Calculated properties

| Crystal | Case | Method | Remark | Result |
|---|---|---|---|---|
| the reaction Co(tmeda)(CH3)Cl* + H* → Co(tmeda)Cl* + CH4* on Co(0001) | tmeda: tetramethylethylenediamine | harmonic transition-state theory on r2SCAN+rVV10//rev-vdW-DF2 | the same calculation in rev-vdW-DF2 missed its lab check on barriers; the barrier may be far too high, as the path may not begin at the reactant's lowest pose; only an estimate, as no saddle converged; further bonds break past the saddle | 200 °C forward rate constant per site at unit coverages, log10(k/s⁻¹) -4.1; 300 °C forward rate constant per site at unit coverages, log10(k/s⁻¹) -1.2; 400 °C forward rate constant per site at unit coverages, log10(k/s⁻¹) 0.9 |
| the reaction Si2H6* → SiH3SiH2* + H* on Si-terminated Mo3Si(110) precovered with 3.0 CO per nm² | 1.35 nm² cell | harmonic transition-state theory on r2SCAN+rVV10//rev-vdW-DF2 | the same calculation in rev-vdW-DF2 missed its lab check on clean surfaces' barriers; an adsorbate has partly split; the saddle has no imaginary mode on a rigid slab | log10 of the forward rate coefficient in s⁻¹ at 200 °C 12.7; log10 of the forward rate coefficient in s⁻¹ at 300 °C 12.7; log10 of the forward rate coefficient in s⁻¹ at 400 °C 12.7; 300 °C reverse rate constant per site at unit coverages, log10(k/s⁻¹) 8.9 |
| splitting of RhH(CO)* into co-products RhH* and CO* on the (111) face of rhodium | - | harmonic transition-state theory on RPBE//rev-vdW-DF2 | a ligand is bound by another atom than usual | log10 of the forward rate coefficient in s⁻¹ at 200 °C 11.4; log10 of the forward rate coefficient in s⁻¹ at 300 °C 11.7; log10 of the forward rate coefficient in s⁻¹ at 400 °C 11.9 |
| cyclo[C(CH3)(SiCl3)CHCHCHCH]* splitting into cyclo[C(CH3)(SiCl2)CHCHCHCH]* and Cl* on Si-terminated HfSi(210) (lattice axes b < c < a) | - | harmonic transition-state theory on RPBE//rev-vdW-DF2 | the reactant is unbound in this method, so this means little | log10 of the forward rate coefficient in s⁻¹ at 200 °C 1.7; log10 of the forward rate coefficient in s⁻¹ at 300 °C 3.7; log10 of the forward rate coefficient in s⁻¹ at 400 °C 5.1 |
| reaction Ir(MeCp)(cod)* + O* → Ir(cyclo[CCH2CH2CHCHCH2CH2CH])(MeCp)* + OH* on Ir(111) precovered with 7.4 O per nm² | 1.61 nm² cell, cod: 1,5-cyclooctadiene | harmonic transition-state theory on optB88-vdW//rev-vdW-DF2 | the same calculation in rev-vdW-DF2 missed its lab check on clean surfaces' barriers; includes a transfer of charge that depends on the cell, and is probably overstated; may be too fast, as any rise to the separated fragments isn't counted | 200 °C forward rate constant per site at unit coverages, log10(k/s⁻¹) 1.1; 300 °C forward rate constant per site at unit coverages, log10(k/s⁻¹) 3.3; 400 °C forward rate constant per site at unit coverages, log10(k/s⁻¹) 4.8 |
| the reaction Ru(C2H5)Cp(CO)2* → Ru(CH3CH)Cp(CO)2* + H* on Ru(10-11) | - | harmonic transition-state theory on rev-vdW-DF2 | this method missed its lab check on barriers; the barrier may be far too high, as the path may not begin at the reactant's lowest pose | log10 of the forward rate coefficient in s⁻¹ at 200 °C 7.5; log10 of the forward rate coefficient in s⁻¹ at 300 °C 8.6; log10 of the forward rate coefficient in s⁻¹ at 400 °C 9.4; log10 of the reactive sticking coefficient at 300 °C 0.0 |
| reaction CoCl2* + Al* → AlCl* + CoCl* on Al/Co-terminated CoAl(110) precovered with 14.3 Al per nm² | A = 0.91 nm² | harmonic transition-state theory on RPBE//rev-vdW-DF2 | an adsorbed state may be short-lived; it may split as it lands; the barrier may be too low, as DFT didn't follow the whole path; DFT didn't follow the whole path; may be too fast, as any rise to the separated fragments isn't counted | 200 °C forward rate constant per site at unit coverages, log10(k/s⁻¹) 11.6; 300 °C forward rate constant per site at unit coverages, log10(k/s⁻¹) 11.8; 400 °C forward rate constant per site at unit coverages, log10(k/s⁻¹) 12.0 |
| reaction IrCl(CO)3* → IrCl(CO)2* + CO* on Si-terminated IrSi(011) (axes b < a < c) precovered with 10.2 H per nm² | A = 1.57 nm² | harmonic transition-state theory on RPBE//rev-vdW-DF2 | the layer rearranges into a higher form than its reference, and a lower one may exist; may be too fast, as any rise to the separated fragments isn't counted | log10 of the forward rate coefficient in s⁻¹ at 200 °C 12.6; log10 of the forward rate coefficient in s⁻¹ at 300 °C 12.6; log10 of the forward rate coefficient in s⁻¹ at 400 °C 12.6; common logarithm of the reaction probability per surface collision from the gas phase at 300 °C, layer blocking not included -1.8 |
| H2* + Br* → HBr* + H* step on the mixed Mo/Si-terminated tetragonal MoSi2 (110) surface | - | harmonic transition-state theory on r2SCAN+rVV10//rev-vdW-DF2 | the same calculation in rev-vdW-DF2 missed its lab check on barriers | 200 °C forward rate constant per site at unit coverages, log10(k/s⁻¹) -2.6; 300 °C forward rate constant per site at unit coverages, log10(k/s⁻¹) 0.0; 400 °C forward rate constant per site at unit coverages, log10(k/s⁻¹) 1.8; 300 °C reverse rate constant per site at unit coverages, log10(k/s⁻¹) 12.1 |
| elementary step SiH4(ad) → SiH3(ad) + H(ad) on acac-modified Mo(110) (ligand density 2.3 nm⁻²) | 1.75 nm² cell, acac: acetylacetonate | harmonic transition-state theory on optB88-vdW//rev-vdW-DF2 | the same calculation in rev-vdW-DF2 missed its lab check on clean surfaces' barriers; an adsorbed state may be short-lived; it may split as it lands; the layer has a lower arrangement that the search missed; no saddle, as the path falls straight to the products | log10 of the forward rate coefficient in s⁻¹ at 200 °C 12.5; log10 of the forward rate coefficient in s⁻¹ at 300 °C 12.6; log10 of the forward rate coefficient in s⁻¹ at 400 °C 12.7 |
| TiF4(ads) → TiF3(ads) + F(ads) on C54 TiSi2(111) (Si termination, N(CH3)2 precoverage 3.7 nm⁻²) | A = 1.36 nm² | harmonic transition-state theory on optB88-vdW//rev-vdW-DF2 | the same calculation in rev-vdW-DF2 missed its lab check on clean surfaces' barriers; the saddle has no imaginary mode on a rigid slab; the surface itself rearranges; the layer rearranges into a higher form than its reference, and a lower one may exist; may be too fast, as any rise to the separated fragments isn't counted | log10 of the forward rate coefficient in s⁻¹ at 200 °C 6.8; log10 of the forward rate coefficient in s⁻¹ at 300 °C 7.3; log10 of the forward rate coefficient in s⁻¹ at 400 °C 7.7; common logarithm of the reaction probability per surface collision from the gas phase at 300 °C, layer blocking not included -3.0 |
| reaction Ni(CH2CHCH2)(Cp)* → Ni(CH2CHCH)(Cp)* + H* on Ni/Si-terminated NiSi(111) precovered with 5.2 Cl per nm² | A = 1.16 nm² | harmonic transition-state theory on rev-vdW-DF2 | this method missed its lab check on clean surfaces' barriers; the layer rearranges into a higher form than its reference, and a lower one may exist; the search may have missed a lower arrangement of the layer; the barrier may be too low, as DFT didn't follow the whole path; may be too fast, as any rise to the separated fragments isn't counted | log10 of the forward rate coefficient in s⁻¹ at 200 °C 5.7; log10 of the forward rate coefficient in s⁻¹ at 300 °C 6.7; log10 of the forward rate coefficient in s⁻¹ at 400 °C 7.5 |
| CH2NH* → CHNH* + H* step on Al-terminated D0₂₃-ZrAl3(110) | - | harmonic transition-state theory on rev-vdW-DF2 | this method missed its lab check on barriers | log10 of the forward rate coefficient in s⁻¹ at 200 °C 6.6; log10 of the forward rate coefficient in s⁻¹ at 300 °C 7.7; log10 of the forward rate coefficient in s⁻¹ at 400 °C 8.5; 300 °C reverse rate constant per site at unit coverages, log10(k/s⁻¹) 7.0; log10 of the reactive sticking coefficient at 300 °C 0.0 |
| elementary step COOH* → CO2* + H* on the Si-terminated ZrSi2(021) surface, axes c < a < b | - | harmonic transition-state theory on r2SCAN+rVV10//rev-vdW-DF2 | the same calculation in rev-vdW-DF2 missed its lab check on barriers | log10 of the forward rate coefficient in s⁻¹ at 200 °C 5.9; log10 of the forward rate coefficient in s⁻¹ at 300 °C 7.0; log10 of the forward rate coefficient in s⁻¹ at 400 °C 7.8; 300 °C reverse rate constant per site at unit coverages, log10(k/s⁻¹) 4.8 |
| elementary step SiH2I2* → SiHI2* + H* on δ-phase Ni2Si(100) in the b < a < c axis setting (Ni termination) with Si pre-adsorbed at 13.4 per nm² | A = 1.05 nm² | harmonic transition-state theory on RPBE//rev-vdW-DF2 | the surface itself rearranges; the reactant is unbound in this method, so this means little | log10 of the forward rate coefficient in s⁻¹ at 200 °C 8.6; log10 of the forward rate coefficient in s⁻¹ at 300 °C 9.3; log10 of the forward rate coefficient in s⁻¹ at 400 °C 9.8 |
| Mo(OH)Cl4* dissociation to MoCl4* + OH* on Mo5Si3(110)-Si | - | harmonic transition-state theory on r2SCAN+rVV10//rev-vdW-DF2 | the same calculation in rev-vdW-DF2 missed its lab check on barriers | log10 of the forward rate coefficient in s⁻¹ at 200 °C 10.2; log10 of the forward rate coefficient in s⁻¹ at 300 °C 10.8; log10 of the forward rate coefficient in s⁻¹ at 400 °C 11.2 |
| the reaction Al(CH3)2Cl* → Al(CH3)Cl* + CH3* on Al/Ni-terminated NiAl(110) precovered with 1.2 iPr-dad per nm² | 1.64 nm² cell, iPr-dad: 1,4-diisopropyl-1,4-diazabutadiene | harmonic transition-state theory on r2SCAN+rVV10//rev-vdW-DF2 | the same calculation in rev-vdW-DF2 missed its lab check on clean surfaces' barriers; may be too fast, as any rise to the separated fragments isn't counted | log10 of the forward rate coefficient in s⁻¹ at 200 °C 8.8; log10 of the forward rate coefficient in s⁻¹ at 300 °C 9.4; log10 of the forward rate coefficient in s⁻¹ at 400 °C 9.9; common logarithm of the reaction probability per surface collision from the gas phase at 300 °C, layer blocking not included 0.0 |
| WOF3* dissociation into WOF2* and F* on the Si-terminated (112) surface of tetragonal WSi2 with 12.9 preadsorbed O atoms per nm² | A = 1.24 nm² | harmonic transition-state theory on rev-vdW-DF2 | this method missed its lab check on clean surfaces' barriers; the surface itself rearranges; the layer rearranges into a higher form than its reference, and a lower one may exist; may include a further rebuilding of the surface; may be too fast, as any rise to the separated fragments isn't counted; a reactant or product has no intact minimum; further bonds break past the saddle | log10 of the forward rate coefficient in s⁻¹ at 200 °C 12.3; log10 of the forward rate coefficient in s⁻¹ at 300 °C 12.4; log10 of the forward rate coefficient in s⁻¹ at 400 °C 12.4 |
| reaction Ti(C6H6)* → Ti* + C6H6* on Si/Ti-terminated Ti5Si3(0001) | - | harmonic transition-state theory on rev-vdW-DF2 | this method missed its lab check on barriers; the program warned about an electronic state | log10 of the forward rate coefficient in s⁻¹ at 200 °C 3.0; log10 of the forward rate coefficient in s⁻¹ at 300 °C 4.7; log10 of the forward rate coefficient in s⁻¹ at 400 °C 5.9; 300 °C reverse rate constant per site at unit coverages, log10(k/s⁻¹) 8.2 |
| dissociation of adsorbed AlClF2 into AlClF* and F* on Al-terminated Ni2Al3(10-11) | - | harmonic transition-state theory on rev-vdW-DF2 | this method missed its lab check on barriers | log10 of the forward rate coefficient in s⁻¹ at 200 °C 7.6; log10 of the forward rate coefficient in s⁻¹ at 300 °C 8.6; log10 of the forward rate coefficient in s⁻¹ at 400 °C 9.3; 300 °C reverse rate constant per site at unit coverages, log10(k/s⁻¹) 11.1; log10 of the reactive sticking coefficient at 300 °C 0.0 |
| reaction Co(CH2CHCH2)(CO)3* → Co(CO)3* + CH2CHCH2* on Co/Si-terminated CoSi(100) precovered with 2.6 CH2CHCH2 per nm² | A = 1.56 nm² | harmonic transition-state theory on optB88-vdW//rev-vdW-DF2 | the same calculation in rev-vdW-DF2 missed its lab check on clean surfaces' barriers; may be too fast, as any rise to the separated fragments isn't counted | log10 of the forward rate coefficient in s⁻¹ at 200 °C 2.3; log10 of the forward rate coefficient in s⁻¹ at 300 °C 4.3; log10 of the forward rate coefficient in s⁻¹ at 400 °C 5.8 |
| bond cleavage in adsorbed SiH3N(C(CH3)(NCH(CH3)2))(CH(CH3)2) yielding the adsorbates SiH2N(C(CH3)(NCH(CH3)2))(CH(CH3)2) and H on CoSi2(110) with mixed Co/Si termination | - | harmonic transition-state theory on rev-vdW-DF2 | this method missed its lab check on barriers; a lower, chelated state may have been missed; it probably has a faster way to split | log10 of the forward rate coefficient in s⁻¹ at 200 °C 8.9; log10 of the forward rate coefficient in s⁻¹ at 300 °C 9.9; log10 of the forward rate coefficient in s⁻¹ at 400 °C 10.6 |
| decomposition of Rh(CO)2* to Rh(CO)* + CO* on the (110) face of RhAl terminated by both aluminum and rhodium and carrying 11.9 Al adatoms per square nanometer | A = 1.01 nm² | harmonic transition-state theory on RPBE//rev-vdW-DF2 | the barrier may be too high, as the path starts above the reactants' lowest state | log10 of the forward rate coefficient in s⁻¹ at 200 °C 2.1; log10 of the forward rate coefficient in s⁻¹ at 300 °C 3.9; log10 of the forward rate coefficient in s⁻¹ at 400 °C 5.1 |
| the reaction AlH(EtCp)* → AlH* + (EtCp)* on Al/Ru-terminated RuAl(110) | - | harmonic transition-state theory on RPBE//rev-vdW-DF2 | an adsorbate's ring lies on the surface, and has nearly left its metal | log10 of the forward rate coefficient in s⁻¹ at 200 °C 9.8; log10 of the forward rate coefficient in s⁻¹ at 300 °C 10.5; log10 of the forward rate coefficient in s⁻¹ at 400 °C 11.1 |
| reaction Hf(N(CH3)2)2(NH3)(Cp)* → Hf(N(CH3)2)(NH3)(Cp)* + N(CH3)2* on Hf/N-terminated HfN(100) | - | harmonic transition-state theory on rev-vdW-DF2 | this method missed its lab check on barriers; the barrier may be too low, as DFT didn't follow the whole path | log10 of the forward rate coefficient in s⁻¹ at 200 °C 4.5; log10 of the forward rate coefficient in s⁻¹ at 300 °C 6.0; log10 of the forward rate coefficient in s⁻¹ at 400 °C 7.0; 300 °C reverse rate constant per site at unit coverages, log10(k/s⁻¹) 3.7 |
| the reaction AlH(CH3)Cl* → AlHCl* + CH3* on Al/Cu-terminated η2-CuAl(001) (axes b < c < a) | - | harmonic transition-state theory on optB88-vdW//rev-vdW-DF2 | the same calculation in rev-vdW-DF2 missed its lab check on barriers | log10 of the forward rate coefficient in s⁻¹ at 200 °C 5.6; log10 of the forward rate coefficient in s⁻¹ at 300 °C 6.8; log10 of the forward rate coefficient in s⁻¹ at 400 °C 7.7; 300 °C reverse rate constant per site at unit coverages, log10(k/s⁻¹) 7.2; log10 of the reactive sticking coefficient at 300 °C 0.0 |
| reaction Si2H6* → 2 SiH3* on Si-terminated MnP-type RhSi(011) (axes b < a < c) precovered with 12.6 Si per nm² | A = 1.58 nm² | harmonic transition-state theory on r2SCAN+rVV10//rev-vdW-DF2 | the same calculation in rev-vdW-DF2 missed its lab check on clean surfaces' barriers; the search may have missed a lower arrangement of the layer | log10 of the forward rate coefficient in s⁻¹ at 200 °C 4.1; log10 of the forward rate coefficient in s⁻¹ at 300 °C 5.5; log10 of the forward rate coefficient in s⁻¹ at 400 °C 6.4; 300 °C reverse rate constant per site at unit coverages, log10(k/s⁻¹) -5.0; log10 of the reactive sticking coefficient at 300 °C -6.1 |
| the reaction HI* → H* + I* on Si-terminated NbSi2(10-12) precovered with 9.8 Si per nm² | 1.53 nm² cell | harmonic transition-state theory on r2SCAN+rVV10//rev-vdW-DF2 | the same calculation in rev-vdW-DF2 missed its lab check on clean surfaces' barriers; an adsorbed state may be short-lived; no saddle, as the path falls straight to the products | log10 of the forward rate coefficient in s⁻¹ at 200 °C 13.0; log10 of the forward rate coefficient in s⁻¹ at 300 °C 12.9; log10 of the forward rate coefficient in s⁻¹ at 400 °C 12.7 |